Simulation summary

We ran AM05 on NaLaMoO5 (space group P4/nmm) (remark: doubtful) and found that its hole effective mass m_h* harmonically averaged over directions is 2.164 m_e.
We ran LDA on beta-cristobalite SiO2 (space group Fd-3m, #227) (uniaxially strained by +2.4% along [111], zero transverse strain) and found that its lowest optical phonon frequency at Γ (imaginary shown as negative) is 13.72 cm-1.